DFT results

Calculations on the reaction Hf-O + H2 → Hf-H + H-O of one molecule with one Hf-O bond in amorphous phase of HfO2 (at one 1.91 Å bond picked for a low product, with the attacked Hf bonded to 6 O, and the leaving O to 2 Hf at an angle of 140° to the bond, in the product) with r2SCAN+rVV10 (remark: a learned potential made the glass; the attacked bond doesn't fully break) yield a Hf···O separation of the attacked centre and the leaving atom of 2.04 Å, an internuclear distance r between the target hafnium and the molecule's hydrogen atom that attacks it of 2.02 Å, a distance between the molecule's attacking and transferred hydrogen atoms of 3.25 Å and an internuclear distance r from the migrating H to the leaving-group O of 1.01 Å. Calculations on the reaction Hf-O + H2O → Hf-OH + H-O of one molecule with one Hf-O bond in amorphous phase of HfSiO4 (at one 1.98 Å bond picked as typical, with the attacked Hf bonded to 6 O, and the leaving O to 1 Si and 1 Hf at an angle of 134° to the bond, in the product) with r2SCAN+rVV10 (remark: a learned potential made the glass; other bonds change too; the attacked bond doesn't fully break) yield a Hf···O separation of the attacked centre and the leaving atom of 2.15 Å, a distance of the molecule's oxygen atom from the attacked hafnium atom of 2.14 Å, an internuclear distance r from the transferred H to the O of the attacking molecule of 3.30 Å and an internuclear distance r from the migrating H to the leaving-group O of 1.01 Å. Calculations on the reaction Hf-O + H2O → Hf-OH + H-O of one molecule with one Hf-O bond in amorphous phase of HfAl2O5 (at one 3.89 Å bond picked for a low transition state and for a low product, with the attacked Hf bonded to 6 O, and the leaving O to 1 Al and 2 Hf at angles of 64°, 67° and 134° to the bond, in the product) with r2SCAN+rVV10 (remark: a learned potential made the glass; other bonds change too; the molecule falls apart with next to no barrier; the attacked bond doesn't fully break) yield a Hf···O separation of the attacked centre and the leaving atom of 3.82 Å, a distance of the molecule's oxygen atom from the attacked hafnium atom of 2.18 Å, an internuclear distance r from the transferred H to the O of the attacking molecule of 1.60 Å and an internuclear distance r from the migrating H to the leaving-group O of 1.00 Å. With r2SCAN+rVV10, we obtain for the reaction Hf-O + HF → Hf-F + H-O of one molecule with one Hf-O bond in amorphous phase of Hf2Si2O5N2 (in the final state, for one site chosen for a low-lying TS (bond length 2.02 Å, attacked Hf neighbors: 6 O, leaving O neighbors: 2 Hf, Hf–O–Hf angle: 104°)) (remark: a learned potential made the glass; other bonds change too; the molecule falls apart with no barrier; the attacked bond doesn't fully break) a Hf···O separation of the attacked centre and the leaving atom of 2.36 Å, a distance of the molecule's fluorine atom from the attacked hafnium atom of 2.42 Å, an internuclear distance r from the transferred H to the F of the attacking molecule of 2.07 Å and an internuclear distance r from the migrating H to the leaving-group O of 0.98 Å.